| formula | space group | system | theory | density of states N(E) averaged over approximately E_F ± 0.2 eV [states/eV per atom] | average Fermi velocity [10⁵ m/s] | strain energy E_s [meV/atom] | mean in-plane normal stress in the tension-positive convention [GPa] |
|---|---|---|---|---|---|---|---|
| Sc2CoAs | Amm2 | -2.4% biaxial strain in the (010) plane | PBEsol | 0.792 | 2.338 | 11.22 | -4.376 |